| formula | symmetry | functional | result |
|---|---|---|---|
| trigonal SrPdSbO6 | P312, no. 149 | r²SCAN | average partial charge on strontium by Bader partitioning 1.71 e; average partial charge on palladium by Bader partitioning 1.62 e; average partial charge on antimony by Bader partitioning 3.02 e; average partial charge on oxygen by Bader partitioning -1.06 e |
| monoclinic Na2LiPaS4 | P2/m, no. 10 | HSE | computed minimum vertical gap between the valence and conduction bands 2.80 eV; computed Eg (with SOC) 2.64 eV; computed minimum vertical band gap in the presence of SOC 2.66 eV |
| monoclinic AgCu2SnF8 | C2/m, no. 12 | r2SCAN+U | bare plasma frequency ωpl 0.68 eV; vF,rms 0.68 ×10⁵ m/s; ρ·λ 77.5 ×10⁻¹⁶ Ω m²; smallest principal plasma frequency 0.39 eV; largest principal plasma frequency 0.89 eV; resistivity–mean free path product along the best axis 48.3 ×10⁻¹⁶ Ω m² |
| trigonal V3MoGa2C2 | P3m1, no. 156 | r²SCAN | PDOS(EF) of vanadium 3d orbitals per eV per atom of V 0.99; PDOS(EF) of molybdenum 4d orbitals per eV per atom of Mo 0.80; PDOS(EF) of gallium 4s orbitals per eV per atom of Ga 0.003; PDOS(EF) of gallium 4p orbitals per eV per atom of Ga 0.11; PDOS(EF) of carbon 2p orbitals per eV per atom of C 0.042 |
| tetragonal HfZr3Sb2 | P-4m2, no. 115 | r²SCAN | number of 5p electrons per antimony atom in filled states 3.6; occupied Sb 5p band center relative to the Fermi level -3.89 eV |
| orthorhombic Tm6Co2Ga | Immm, no. 71 | r²SCAN | total mag. moment w/o 4f contribution 0.00 μB per formula unit |
| orthorhombic PtAg8Au2 | Immm, no. 71 | r²SCAN | total DOS at the Fermi energy calculated with SOC 0.28 per eV per atom |
| antifluorite K2ReCl6 | Fm-3m | r2SCAN+rVV10 | magnitude of ms(Re) with SOC 1.77 Bohr magnetons |
| monoclinic UOBr2 | Cm, no. 8 | r2SCAN+rVV10 | m*e (∥ layers) 7.0 m_e; electron DOS mass mde 11 m_e; conduction-band effective DOS at 300 K 9e+20 per cm³; gap to the next-higher conduction band in the same spin channel 0.00 eV; energy offset to the CBM of the other spin channel 0.72 eV; effective hole mass 8.2 m_e |
| monoclinic Al(SH)Se | Cm, no. 8 | r2SCAN+rVV10 | average partial charge on aluminum by Bader partitioning 2.25 e; average partial charge on hydrogen by Bader partitioning 0.03 e; average partial charge on selenium by Bader partitioning -1.49 e; average partial charge on sulfur by Bader partitioning -0.79 e |
| trigonal Np2H2TeS | P-3m1, no. 164 | r2SCAN shifted to the HSE06 gap | computed onset energy in excess of the band gap Eg 0.21 eV; direct absorption edge (α = 10 μm⁻¹) 1.77 eV; direct absorption coefficient at 589 nm 7.8 per μm; η_max of an ideal 0.5 μm thick solar cell (direct transitions only) 27.2 % |
| orthorhombic C6H10O2S | Pnma, no. 62 | r2SCAN+rVV10 | mean atoms-in-molecules (AIM) basin volume for C 9.9 Å^3; mean atoms-in-molecules (AIM) basin volume for H 6.3 Å^3; mean atoms-in-molecules (AIM) basin volume for O 18.4 Å^3; mean atoms-in-molecules (AIM) basin volume for S 7.5 Å^3 |